Simulation summary

tetragonal DyNi2Ge2 (No. 139) was studied in DFT (r2SCAN), where its ρ equals 8.94 g/cc, its E_hull (compound itself excluded from the hull) equals -43 meV per atom and its D(E_F) equals 0.60 per eV per atom.
orthorhombic Ce2Ni7RhP (No. 38) was studied in DFT (r2SCAN), where its ρ equals 8.79 g/cc, its E_hull (compound itself excluded from the hull) equals 13 meV per atom, its atomization energy per atom equals 5.03 eV atom⁻¹ and its D(E_F) equals 0.68 per eV per atom.
GaSb was studied in r2SCAN+rVV10, where its ρ equals 5.59 g/cc, its E_hull (compound itself excluded from the hull) equals -206 meV per atom and its atomization energy per atom equals 3.12 eV atom⁻¹. In experiments on it, the density is 5.61 g/cm³ (cubic) and the cohesive energy is 587 kJ/mol (heats of formation).
Na4MoO5 (P-1) was studied in DFT (r2SCAN), where its ρ equals 3.74 g/cc, its E_hull (compound itself excluded from the hull) equals -88 meV per atom and its atomization energy per atom equals 4.48 eV atom⁻¹.
orthorhombic Y2Ru2Al (No. 71) was studied in DFT (r2SCAN), where its ρ equals 6.75 g/cc, its E_hull (compound itself excluded from the hull) equals -10 meV per atom, its atomization energy per atom equals 5.39 eV atom⁻¹ and its D(E_F) equals 0.70 per eV per atom.
Within r2SCAN+U, monoclinic NaNi2MnO6 (No. 5) is found to have a ρ of 4.14 g/cc.
orthorhombic ThTcRuP2 (No. 62) was studied in DFT (r2SCAN), where its ρ equals 9.16 g/cc, its E_hull (compound itself excluded from the hull) equals 69 meV per atom, its atomization energy per atom equals 6.05 eV atom⁻¹ and its D(E_F) equals 0.61 per eV per atom.
Within rev-vdW-DF2, monoclinic Pb7ZnI16 (No. 12) is found to have a ρ of 5.92 g/cc and an E_hull (compound itself excluded from the hull) of 21 meV per atom.
rock-salt YBi (Fm-3m) was studied in r2SCAN+rVV10, where its ρ equals 7.94 g/cc, its E_hull (compound itself excluded from the hull) equals -281 meV per atom, its atomization energy per atom equals 4.59 eV atom⁻¹ and its D(E_F) equals 0.11 per eV per atom.
Within DFT (r2SCAN), Ca2RhSi3 (P6/mmm) is found to have a ρ of 3.61 g/cc, an atomization energy per atom of 4.62 eV atom⁻¹ and a D(E_F) of 0.411 per eV per atom.
Within DFT (r2SCAN), monoclinic Li2SO4·H2O (No. 4) is found to have a ρ of 2.08 g/cc, an E_hull (compound itself excluded from the hull) of -2 meV per atom and an atomization energy per atom of 4.24 eV atom⁻¹. In experiments on it, the density is 2.06 g/cm³ (monoclinic).
orthorhombic YbNiGa (No. 62) was studied in DFT (r2SCAN), where its ρ equals 9.61 g/cc, its E_hull (compound itself excluded from the hull) equals -12 meV per atom, its atomization energy per atom equals 3.73 eV atom⁻¹ and its D(E_F) equals 1.08 per eV per atom.